Computed values

Compound, System, Method, Result
an intermediate of the gas-phase ligand exchange TiF4 + AlH(CH3)2 → TiHF3 + Al(CH3)2F, "singlet, with both the old and the new bonds", ωB97X-D3(BJ), molar entropy at 298 K and 1 bar referenced to the isolated reactants -161.9 J/(mol K); r(Ti–Al) for the extra bond linking the two reactants 2.88 Å; MBO(Ti–Al) for the additional bond between reactants 1 and 2 0.21; Hirshfeld partial charge summed over the first reactant's atoms -0.10 e
product complex in the WF5 + SiH3F abstraction channel of the gas-phase WF6 + SiH3 reaction, doublet spin state, ωB97X-D3(BJ), molar entropy at 298 K and 1 bar referenced to the isolated reactants -111.1 J/(mol K); Hirshfeld partial charge summed over the first reactant's atoms -0.29 e; excess of spin-up over spin-down electrons on the first reactant's atoms 1.00
intermediate of the gas-phase reaction Si(OCH3)3(CH2CH2CH3) + Si(NH2)4 → Si(NH2)(OCH3)2(CH2CH2CH3) + Si(NH2)3(OCH3), "singlet, with both the old and the new bonds; second reactant: a molecular model of an amino group; surface modeled: silicon nitride", ωB97X-D3(BJ), molar entropy at 298 K and 1 bar referenced to the isolated reactants -215.8 J/(mol K); Hirshfeld partial charge summed over the first reactant's atoms -0.10 e
reactant-side complex in the gas-phase protolytic ligand exchange Zn(C2H5)2 + CH3CH(CH3)OH → Zn(CH3CH(CH3)O)(C2H5) + C2H6, multiplicity: singlet, ωB97X-D3(BJ), molar entropy at 298 K and 1 bar referenced to the isolated reactants -167.9 J/(mol K); Hirshfeld partial charge summed over the first reactant's atoms -0.14 e
the reactant complex of the gas-phase ligand exchange Co(acac)2 + BH3 → CoH(acac) + BH2OC(CH3)(CHC(CH3)(O)), quartet; acac: acetylacetonate, ωB97X-D3(BJ), molar entropy at 298 K and 1 bar referenced to the isolated reactants -141.5 J/(mol K); Hirshfeld partial charge summed over the first reactant's atoms 0.34 e; excess of spin-up over spin-down electrons on the first reactant's atoms 2.98
reactant complex of the gas-phase reaction Hf(CH3O)3Cp + Si(O)(OSiH3)2 → Hf(OSi(OCH3)(OSiH3)2)(CH3O)2Cp, "singlet; second reactant: a molecular model of a silanone, which is an Si=O; surface modeled: silica", ωB97X-D3(BJ), molar entropy at 298 K and 1 bar referenced to the isolated reactants -230.0 J/(mol K); r(Hf–O) for the extra bond linking the two reactants 2.27 Å; MBO(Hf–O) for the additional bond between reactants 1 and 2 0.33; Hirshfeld partial charge summed over the first reactant's atoms 0.35 e
the reactant complex of the gas-phase reaction Ru(C2H5)Cp(CO)2 + Si(OH)(NH2)3 → Ru(OSi(NH2)3)(C2H5)(CO)2 + CpH, singlet; second reactant: a molecular model of a silanol on nitride; surface modeled: silicon nitride, ωB97X-D3(BJ), molar entropy at 298 K and 1 bar referenced to the isolated reactants -182.7 J/(mol K); Hirshfeld partial charge summed over the first reactant's atoms 0.08 e
gas-phase MoF5 + Zn(C2H5)2 ligand-exchange product complex before dissociation into Mo(C2H5)F4 and Zn(C2H5)F, doublet spin state, ωB97X-D3(BJ), molar entropy at 298 K and 1 bar referenced to the isolated reactants -186.3 J/(mol K); r(Mo–H) for the extra bond linking the two reactants 2.34 Å; MBO(Mo–H) for the additional bond between reactants 1 and 2 0.13; r(F-Zn) for the shorter additional inter-reactant bond 2.08 Å; MBO(F–Zn) for the shorter additional inter-reactant bond 0.24; F–Zn bond length for the longer additional bond between the two reactants 2.19 Å
gas-phase NbI5 + Zn(C2H5)2 ligand-exchange product complex before dissociation into Nb(C2H5)I4 and Zn(C2H5)I, multiplicity: singlet, ωB97X-D3(BJ), molar entropy at 298 K and 1 bar referenced to the isolated reactants -178.6 J/(mol K); r(Nb-H) for the shorter additional inter-reactant bond 2.32 Å; MBO(Nb–H) for the shorter additional inter-reactant bond 0.15; Nb–H bond length for the longer additional bond between the two reactants 2.34 Å; Mayer bond order of the longer additional Nb-H bond between the two reactants 0.15; r(I-Zn) for the shorter additional inter-reactant bond 2.70 Å
product complex in the ReCl4 + SiH3Cl abstraction channel of the gas-phase ReCl5 + SiH3 reaction, S = 3/2, ωB97X-D3(BJ), molar entropy at 298 K and 1 bar referenced to the isolated reactants -133.1 J/(mol K); Hirshfeld partial charge summed over the first reactant's atoms -0.19 e; excess of spin-up over spin-down electrons on the first reactant's atoms 2.99
reactant complex of the gas-phase ligand exchange Ru(EtCp)(dmpd) + AlH3 → RuH(EtCp) + AlH2(dmpd), "singlet; dmpd: 2,4-dimethylpentadienyl", ωB97X-D3(BJ), molar entropy at 298 K and 1 bar referenced to the isolated reactants -162.9 J/(mol K); r(Ru–Al) for the extra bond linking the two reactants 2.75 Å; MBO(Ru–Al) for the additional bond between reactants 1 and 2 0.32; Hirshfeld partial charge summed over the first reactant's atoms 0.42 e
product complex of the gas-phase ligand exchange Al(CH3CH(CH3)O)(CH3)2 + AlH3 → AlH(CH3CH(CH3)O)(CH3) + AlH2(CH3), multiplicity: singlet, ωB97X-D3(BJ), molar entropy at 298 K and 1 bar referenced to the isolated reactants -180.2 J/(mol K); interatomic distance of the additional Al···Al contact between the reactants 2.69 Å; Mayer bond order of the additional Al–Al bond between the two reactants 0.18; r(Al–H) for the extra bond linking the two reactants 1.75 Å; MBO(Al–H) for the additional bond between reactants 1 and 2 0.47; r(O–Al) for the extra bond linking the two reactants 1.84 Å
reactant complex (RC) of the protolysis TiCl4(g) + N2H4(g) → Ti(NH2NH)Cl3(g) + HCl(g), multiplicity: singlet, ωB97X-D3(BJ), molar entropy at 298 K and 1 bar referenced to the isolated reactants -168.9 J/(mol K); Hirshfeld partial charge summed over the first reactant's atoms -0.45 e
product complex of the gas-phase reaction Ru(C2H5)Cp(CO)2 + SiH(OSiH3)3 → RuHCp(CO)2 + Si(OSiH3)3(CH2CH3), singlet; second reactant: a molecular model of a hydride; surface modeled: silica, ωB97X-D3(BJ), molar entropy at 298 K and 1 bar referenced to the isolated reactants -177.1 J/(mol K); Hirshfeld partial charge summed over the first reactant's atoms 0.08 e
entrance complex for the ZrF3 + CH3F abstraction channel of the gas-phase ZrF4 + CH3 reaction, doublet spin state, ωB97X-D3(BJ), molar entropy at 298 K and 1 bar referenced to the isolated reactants -108.8 J/(mol K); r(Zr–C) for the extra bond linking the two reactants 2.88 Å; MBO(Zr–C) for the additional bond between reactants 1 and 2 0.25; Hirshfeld partial charge summed over the first reactant's atoms -0.15 e; excess of spin-up over spin-down electrons on the first reactant's atoms 0.13
intermediate in the gas-phase ligand metathesis MoO2I2 + BH3 → MoH(O)2I + BH2I, "singlet, with both the reactant and the product bonds", ωB97X-D3(BJ), molar entropy at 298 K and 1 bar referenced to the isolated reactants -149.6 J/(mol K); r(Mo–B) for the extra bond linking the two reactants 2.37 Å; MBO(Mo–B) for the additional bond between reactants 1 and 2 0.37; r(Mo–H) for the extra bond linking the two reactants 2.15 Å; MBO(Mo–H) for the additional bond between reactants 1 and 2 0.16; Hirshfeld partial charge summed over the first reactant's atoms 0.17 e